* cristobalite-type boron arsenate, (001) in-plane biaxial strain of +0.5%: r²SCAN energy difference ΔE with respect to the unstrained lattice -0.007 meV/atom, average in-plane stress (tensile positive) 0.367 GPa
* cubic rubidium sulphide, +2.25% axial strain in the [001] direction: PBE+D4 energy difference ΔE with respect to the unstrained lattice 1.498 meV/atom, uniaxial stress (tension positive) 0.566 GPa
* calcium fluorosilicate (CaSiF6) in Fm-3m: GGA-PBEsol Voigt-Reuss-Hill Poisson ratio ν_VRH 0.319, longitudinal sound speed in the polycrystalline material 6.567 km/s, polycrystalline transverse sound velocity 3.389 km/s, Debye temperature derived from elastic moduli 455.4 K
* Ca2PI in R-3m, 4 GPa: GGA-PBEsol lowest q = 0 optical phonon frequency ν_opt (minus sign if imaginary) 95.26 cm-1, orientation-averaged phonon thermal conductivity at room temperature 4.486 W/m·K, in-plane (⊥ c) lattice thermal conductivity at room temperature 4.863 W/m·K, lattice thermal conductivity parallel to c (300 K) 3.732 W/m·K, average lattice thermal conductivity of the isotopically pure crystal at room temperature 4.502 W/m·K